Calculated properties

When P42/nmc tetragonal HfO$_{2}$:(V,N), V on 3.12% of cation sites, N on 1.56% of anion sites (zero external stress, random alloy modelled by one Hf$_{31}$VO$_{63}$N SQS) is calculated with DFT-HSE06 (remark: not checked against measurements; the tetragonal cell is distorted, and is tetragonal only on average), the shortest pseudocubic lattice parameter is 5.061 Å, the pseudocubic lattice parameter b$_{pc}$, with a$_{pc}$ ≤ b$_{pc}$ ≤ c$_{pc}$ is 5.085 Å and the maximum pseudocubic lattice parameter is 5.214 Å.
When Hf$_{0.5}$Zr$_{0.5}$O$_{2}$ + 3.12 at.% Ca (cation basis), orthorhombic Pbca, antipolar, with 1.56% of O sites empty to balance the dopant charge (in-plane cell vectors of the polar phase's (111) plane scaled by 0% biaxial strain, own orientation of lowest energy, one special quasi-random Zr$_{16}$Hf$_{15}$CaO$_{63}$ cell) is calculated with DFT-r2SCAN (remark: not checked against measurements), the shortest pseudocubic lattice parameter is 5.043 Å, the pseudocubic lattice parameter b$_{pc}$, with a$_{pc}$ ≤ b$_{pc}$ ≤ c$_{pc}$ is 5.102 Å and the maximum pseudocubic lattice parameter is 5.264 Å.